Calculated properties

When Ag2Ge3Te4 (C2/m) is calculated with r²SCAN+rVV10 (remark: has imaginary modes; without LO-TO splitting), the ω_max(Γ) is 170 cm⁻¹.